According to binary-encounter-Bethe (BEB) theory on Hartree-Fock orbitals with an ωB97M-V threshold, gaseous MgCp(CF3) (name: (cyclopentadienyl)(trifluoromethyl)magnesium) (remark: this method missed its lab check) has a maximum total electron ionization cross section σ$_{max}$ of 16.4 Å².